Q: What does r2SCAN+SOC give for TaTi2Mo9 (space group Immm)?
A: The near-Fermi-level density of states (DOS, window half-width ≈ 0.4 eV) is 0.601 states/eV per atom and the energy of mixing ΔE_mix (reference states: TiMo3 and TaMo3, both in space group Immm) is -0.729 meV atom⁻¹.

Task: estimate the hybrid DFT (HSE06) result for YAg2GaSi (space group Cmcm).
Answer: near-Fermi-level density of states (DOS, window half-width ≈ 0.4 eV) 0.283 states/eV per atom and energy of mixing ΔE_mix (reference states: YAg2Si2 and YAg2Ga2, both in space group I4/mmm) -4.487 meV atom⁻¹